Simulation summary

| formula | symmetry | functional | result |
|---|---|---|---|
| Na3(CO3)F | R-3c | r2SCAN shifted to the HSE06 gap | onset of direct absorption at 1 per μm 7.48 eV; calculated onset above band gap 1.13 eV; onset of direct absorption at 10 per μm 8.41 eV; direct absorption at 589 nm 0.00 per μm; efficiency of an ideal solar cell 0.5 μm thick by direct absorption 0.0 % |
| ordered BaAu2In0.5Al1.5 | P-4m2 | r2SCAN | nearest neighbours (Au–Al) 2.61 Å; nearest neighbours (Au–In) 2.79 Å; nearest neighbours (Ba–Au) 3.50 Å |